Calculated properties

Mo3Rh [Pm-3n, cubic], in the Nb3Rh lattice / HSE06 / density of states within about 0.2 eV of the Fermi energy: 1.120 states/eV per atom